Calculated properties

Br1 Cl1 Cs1 I1 Pb1 (space group Pmmm, #47) by HSE06@PBE -> theoretical minimum direct band gap 1.905 eV